[DFT (PBEsol)] Ru in P63/mmc, randomly placed Co atoms on Ru sites, 3.1 per 100 lattice sites, begun with parallel moments: typical spacing from one cobalt atom to the closest other cobalt atom = 3.69 Å, typical separation of Co from its nearest Ru neighbour = 2.58 Å, typical spacing from one ruthenium atom to the closest other ruthenium atom = 2.61 Å
[r²SCAN molecular dynamics] fluorinated α-Al2O3(1-102) with 8.2 singly coordinated and 8.2 bridging F per nm², recoil ejection of AlF from the surface, kick along the outward normal to the group AlF as a whole with ligands that it shared with its neighbours, which has 5 Al-O and 2 F-Al bonds to the surface and whose Al lies 3.19 Å below the highest atom, 1.22 nm² cell at 0 K, one trajectory after a recoil of 21.16 eV, the departing fragment being the kicked atoms with any ligands that hung on them, less any that have broken away: Δz(t = 59.94 fs) of the outgoing fragment = 3.56 Å, Δz(t = 72.04 fs) of the outgoing fragment = 4.02 Å, Δz(t = 87.09 fs) of the outgoing fragment = 4.54 Å, Δz(t = 105.87 fs) of the outgoing fragment = 5.01 Å, Δz(t = 122.83 fs) of the outgoing fragment = 5.50 Å, Δz(t = 140.15 fs) of the outgoing fragment = 6.01 Å
[r2SCAN meta-GGA] Bi on Ti's site in amorphous Ru50Ti50, mean over sites (remark: a learned potential made the glass): QTAIM charge of Bi = -0.19 e, volume assigned to bismuth by Bader partitioning of the charge density = 20.8 Å3, local magnetic moment of Bi = 0 μB, minimum interatomic distance to Bi = 2.68 Å
[r²SCAN + T-matrix and Boltzmann transport] wurtzite GaN in P6_3mc, Cu_Ga center, neutral, 2 unpaired electrons, 1e20 defects/cm³ (remark: this method missed its lab check; leaves out scattering by the defect's spin or reorientation; rough, as its electronic state depends on the k-points): ⟨τph-def⁻¹⟩ at 1 THz (IFC perturbation only) = 0.28 ns⁻¹, ⟨τph-def⁻¹⟩ at 1.5 THz (IFC perturbation only) = 1.5 ns⁻¹, ⟨τph-def⁻¹⟩ at 2 THz (IFC perturbation only) = 5.2 ns⁻¹, ⟨τph-def⁻¹⟩ at 3 THz (IFC perturbation only) = 33 ns⁻¹, ⟨τph-def⁻¹⟩ at 4 THz (IFC perturbation only) = 66 ns⁻¹, ⟨τph-def⁻¹⟩ at 6 THz (IFC perturbation only) = 38 ns⁻¹